Calculations on Zn substituting for Tl in BaTl2S2 (R-3m) (1 in 14) with r2SCAN yield a net spin moment of the cell of 1 μB and a largest spin moment on one atom of 0.102 μB. Calculations on CaPd₂Sn (Pmmn) with PET-MAD-S 1.6 (machine-learned potential) (remark: without LO-TO splitting) yield a top optical phonon of 204 cm-1. Calculations on a sheet of SnZnSe2 (P63mc) (1 layer) with HISS (remark: doubtful) yield an ionization energy of 7.16 eV. Calculations on the neutral Se vacancy (site 8 of 8) in Ta₃WSe₈ (Cm) (36-atom cell) with r2SCAN+D3(BJ) yield a density of states within about 0.4 eV of the Fermi level of 0.318 states/eV per atom.